Calculated properties

Q: What does HSE06 give for sulfur on a lattice site adjacent to platinum on a lattice site in elemental silicon-I (charge +1, spin 1/2, about C1 symmetry, nucleus: Si with 4 Si at 2.35 to 2.36 Å, 5.94 Å from the atom with the most spin) (remark: the isotropic part lacks core polarization)?
A: The eigenvalue of A(²⁹Si) closest to zero is -21.9 MHz, the middle principal silicon-29 HFC value by magnitude is -22.5 MHz and the ²⁹Si HF tensor principal value A_ii (largest in magnitude) is -35.2 MHz.

Task: estimate the PBEsol ΔSCF on r²SCAN+rVV10 geometries result for a C atom (bonded to 4 C) of intact adsorbed tBuCOOH on pristine Co(0001) (surface coverage 1.19 nm⁻²) (remark: not checked against measurements; the hole is probably overscreened in this small cell; a charge-transfer final state, so the main line may lie higher).
Answer: core-level C 1s binding-energy shift (relative to C bonded to 4 C in gaseous tBuCOOH, after adding the adsorbate-free surface's work function) -0.19 eV